Simulation summary

crystal & symmetry & case & functional & nearest-neighbor distance of Tl in bulk, q = -1 [angstrom] & Löwdin partial charge of Tl in the bulk for the -1 charge state [e] \\
\hline
Si & Fd-3m & Tl on Si's site at the Frank partial of interstitial type, Burgers vector 1/3⟨111⟩, line along ⟨110⟩, fault plane (111), core structure: 5/7 ring, with every atom fourfold, one defect per 15.4 Å of line & r2SCAN & 2.53 & -0.22 \\